Simulation summary

- Zr2AuZn (P4/mmm), (110) surface, 8.7 Å film: MVS density of electronic states g(E) within roughly 0.2 eV on either side of the Fermi level 1.071 states/eV per atom
- Ag5Al, (10-10) film, about 9 Å thick ({11-20} on the underlying hexagonal axes): vdW-DF-C09 (remark: doubtful) density of electronic states g(E) within roughly 0.2 eV on either side of the Fermi level 0.382 states/eV per atom
- Fe2CoPt (I-4m2), (100) face, film 5.4 angstroms in thickness: BEEF-vdW density of electronic states g(E) within roughly 0.2 eV on either side of the Fermi level 1.091 states/eV per atom, spin polarization near the Fermi level -69.08 %, maximum atom-resolved spin moment 2.959 Bohr magnetons
- PdCuZnAl (P4mm), (110) face, film 10.7 angstroms in thickness: PBEsol density of electronic states g(E) within roughly 0.2 eV on either side of the Fermi level 0.352 states/eV per atom
- YZrPSe (R3m), (11-20) face, film 3.8 angstroms in thickness: r2SCAN density of electronic states g(E) within roughly 0.2 eV on either side of the Fermi level 0.952 states/eV per atom
- RuPt2Au (R-3m), (11-20) surface, 5.5 Å film: SOGGA density of electronic states g(E) within roughly 0.2 eV on either side of the Fermi level 1.282 states/eV per atom
- Ca2Zn3Al (Cm), (010) surface, 4.5 Å film: LDA density of electronic states g(E) within roughly 0.2 eV on either side of the Fermi level 0.678 states/eV per atom
- Hf5MnSb2 (I4/mcm), (101) face, film 12.2 angstroms in thickness: r2SCAN density of electronic states g(E) within roughly 0.2 eV on either side of the Fermi level 0.735 states/eV per atom, spin polarization near the Fermi level 12.99 %, maximum atom-resolved spin moment 2.303 Bohr magnetons
- Hf2Nb2C3 (C2/m), (001) face, film 10.7 angstroms in thickness: r2SCAN+SOC density of electronic states g(E) within roughly 0.2 eV on either side of the Fermi level 0.512 states/eV per atom
- Zn3In, (001)-oriented film, roughly 8 angstroms thick: LDA density of electronic states g(E) within roughly 0.2 eV on either side of the Fermi level 0.330 states/eV per atom
- CaMgAu2 (P4/mmm), (110) face, film 4.8 angstroms in thickness: r2SCAN+SOC (remark: doubtful) density of electronic states g(E) within roughly 0.2 eV on either side of the Fermi level 0.673 states/eV per atom
- AgSn2Bi (P21/m), (001) face, film 11.1 angstroms in thickness: WC density of electronic states g(E) within roughly 0.2 eV on either side of the Fermi level 0.437 states/eV per atom
- La3Y2Au3, (001)-oriented film, ~11 Å thick, indexed on the ordered crystal's axes: r2SCAN density of electronic states g(E) within roughly 0.2 eV on either side of the Fermi level 1.340 states/eV per atom
- L12 YbIn3: WC density of electronic states g(E) within roughly 0.2 eV on either side of the Fermi level 0.579 states/eV per atom, average Fermi velocity 6.162 10⁵ m/s
- Mg4Zr5 (I4/mmm), (100) face, film 18.8 angstroms in thickness: PBEsol density of electronic states g(E) within roughly 0.2 eV on either side of the Fermi level 1.149 states/eV per atom
- Y2SnC (R-3m), (11-20) surface, 5.4 Å film: LDA density of electronic states g(E) within roughly 0.2 eV on either side of the Fermi level 0.600 states/eV per atom